orthorhombic La5IrAu2 [Pbam]; r2SCAN+rVV10; ΔEf -0.69 eV/atom
trigonal CaGe4O9 [P321]; r²SCAN; area-weighted mean surface energy from the Wulff construction 0.79 J m⁻²; percentage of total facet area from the dominant form in the equilibrium morphology 84 %; equilibrium morphology flatness 1.371; degree of elongation of the equilibrium particle shape 1; equilibrium morphology sphericity 0.90; energy of formation for a particle 5 nanometres in size -1.950 eV/atom